Computed values

WSi2N4 monolayer in contact with Nb2CS2 by r²SCAN+rVV10 with HSE06 band edges (remark: this method failed a lab check: a barrier's change between two contacts, against spectra) -> electron barrier 2.338 eV, hole barrier 0.356 eV
Cmcm YGe3(010) on F-43m AlSb(100) by r²SCAN+rVV10 with HSE06 band edges (remark: this method failed a lab check: a barrier's change between two metals on one substrate) -> electron barrier 1.08 eV, hole barrier 0.47 eV
Ag(110) [Fm-3m] on CdS(110) [F-43m] by r²SCAN+rVV10 with HSE06 band edges (remark: this method failed a lab check: a barrier's change between two metals on one substrate) -> electron barrier 0.55 eV, hole barrier 1.56 eV [observed: Ag on CdS: Schottky barrier for electrons = 0.56 eV (300 K, vacuum cleaved, photoresponse)]
Ba deposited on CdSe(0001) by r²SCAN with HSE06 band edges (remark: this method failed a lab check: a barrier's change between two contacts on one III–V crystal; this method failed a lab check: a barrier's change between two nitrides or other such compounds on Si or Ge) -> electron barrier -0.44 eV, hole barrier 1.86 eV